Simulation summary

tetragonal BaMg$_3$SiN$_4$ (I4$_1$/a); DFT-r2SCAN; nearest neighbours (Si–N): 1.77 Å; nearest neighbours (Mg–N): 2.03 Å; nearest neighbours (Ba–N): 2.73 Å
monoclinic Nb$_3$VO$_8$ (Cm); DFT-r2SCAN; nearest neighbours (Nb–O): 1.79 Å; nearest neighbours (V–O): 1.94 Å
orthorhombic Mn$_3$N (Amm2); DFT-r2SCAN; nearest neighbours (Mn–N): 2.01 Å; nearest neighbours (Mn–Mn): 2.50 Å
Sr4Mn3Ge3O15 (P63/m); DFT-r2SCAN; nearest neighbours (Ge–O): 1.75 Å; nearest neighbours (Mn–O): 1.90 Å; nearest neighbours (Sr–O): 2.48 Å
hexagonal Ba$_3$MnN$_3$ (P6$_3$/m); DFT-r2SCAN; nearest neighbours (Mn–N): 1.71 Å; nearest neighbours (Ba–N): 2.81 Å
Sn6SiO8 (P63mc); DFT-r2SCAN; nearest neighbours (Si–O): 1.65 Å; nearest neighbours (Sn–O): 2.06 Å
triclinic Fe$_7$(PO$_4$)$_6$ (P$\bar{1}$); r2SCAN+U; nearest neighbours (P–O): 1.50 Å; nearest neighbours (Fe–O): 1.87 Å
RhTeBr (P3m1); r2SCAN+rVV10; nearest neighbours (Rh–Te): 2.57 Å; nearest neighbours (Rh–Br): 2.66 Å
tetragonal ordered Cd$_{0.5}$Zn$_{0.5}$SiP$_2$ (I$\bar{4}$); DFT-r2SCAN; nearest neighbours (Si–P): 2.25 Å; nearest neighbours (Zn–P): 2.40 Å; nearest neighbours (Cd–P): 2.53 Å
monoclinic NbV$_2$S$_6$ (C2/m); r2SCAN+rVV10; nearest neighbours (V–S): 2.30 Å; nearest neighbours (Nb–S): 2.45 Å
monoclinic Sr$_6$NiRh (C2/m); r2SCAN+rVV10; nearest neighbours (Sr–Rh): 2.93 Å; nearest neighbours (Sr–Ni): 2.95 Å
tetragonal La$_{16}$Ni$_8$O$_{33}$ (I$\bar{4}$); DFT-r2SCAN; nearest neighbours (Ni–O): 1.92 Å; nearest neighbours (La–O): 2.33 Å
TaNb11 (Immm); DFT-r2SCAN; nearest neighbours (Nb–Nb): 2.84 Å; nearest neighbours (Ta–Nb): 2.85 Å
tetragonal Zr$_5$BN$_4$ (I4/m); DFT-r2SCAN; nearest neighbours (Zr–N): 2.30 Å; nearest neighbours (Zr–B): 2.31 Å
DyMo$_6$S$_8$ Chevrel phase; DFT-r2SCAN; nearest neighbours (Mo–S): 2.41 Å; nearest neighbours (Dy–S): 2.70 Å
triclinic Ag$_9$GaS$_6$ (P1); DFT-r2SCAN; nearest neighbours (Ga–S): 2.26 Å; nearest neighbours (Ag–S): 2.47 Å
triclinic RbZn$_2$(HPO$_4$)(PO$_4$) (P$\bar{1}$); DFT-r2SCAN; nearest neighbours (H–O): 1.00 Å; nearest neighbours (P–O): 1.52 Å; nearest neighbours (Zn–O): 1.90 Å; nearest neighbours (Rb–O): 2.84 Å
Ni2P (P-62m); DFT-r2SCAN; nearest neighbours (Ni–P): 2.19 Å
rhombohedral CuGePSe (R3m); DFT-r2SCAN; nearest neighbours (Cu–P): 2.20 Å; nearest neighbours (Ge–Se): 2.36 Å
AgHgSbSe2 (P21/m); r2SCAN+rVV10; nearest neighbours (Sb–Se): 2.56 Å; nearest neighbours (Ag–Se): 2.72 Å; nearest neighbours (Ag–Hg): 2.77 Å
orthorhombic HfSnS$_3$ (Pnma); r2SCAN+rVV10; nearest neighbours (Hf–S): 2.51 Å; nearest neighbours (Sn–S): 2.60 Å
BaTeO3 (P21/m); DFT-r2SCAN; nearest neighbours (Te–O): 1.87 Å; nearest neighbours (Ba–O): 2.76 Å
MnSn2Br6 (C2/m); r2SCAN+U+rVV10; nearest neighbours (Mn–Br): 2.63 Å; nearest neighbours (Sn–Br): 2.83 Å
cubic MnSc$_2$Se$_4$ (Fd$\bar{3}$m); DFT-r2SCAN; nearest neighbours (Mn–Se): 2.53 Å; nearest neighbours (Sc–Se): 2.71 Å
tetragonal SrMoO$_3$ (P4/mmm); r2SCAN+U; nearest neighbours (Mo–O): 1.95 Å; nearest neighbours (Sr–O): 2.82 Å
trigonal InSiO$_3$ (P$\bar{3}$1m); DFT-r2SCAN; nearest neighbours (Si–O): 1.78 Å; nearest neighbours (In–O): 2.10 Å
trigonal Sr$_3$Al$_3$NbSi$_2$O$_{14}$ (P321); DFT-r2SCAN; nearest neighbours (Si–O): 1.60 Å; nearest neighbours (Al–O): 1.76 Å; nearest neighbours (Nb–O): 1.98 Å; nearest neighbours (Sr–O): 2.51 Å
monoclinic Ti$_5$TaC$_5$ (C2/m); DFT-r2SCAN; nearest neighbours (Ti–C): 2.05 Å; nearest neighbours (Ta–C): 2.17 Å
CaB2C2 (I4/mcm); DFT-r2SCAN; nearest neighbours (B–C): 1.53 Å; nearest neighbours (Ca–C): 2.73 Å
barium thulium copper oxide (Ba2TmCu3O6) (P4/mmm, #123); DFT-r2SCAN; nearest neighbours (Cu–O): 1.80 Å; nearest neighbours (Tm–O): 2.37 Å; nearest neighbours (Ba–O): 2.76 Å
C10H12Cl2CuN4O2 (P-1); r2SCAN+rVV10; nearest neighbours (Cu–Cl): 2.27 Å
monoclinic AsP (C2/m); r2SCAN+rVV10; nearest neighbours (P–P): 2.27 Å; nearest neighbours (As–P): 2.42 Å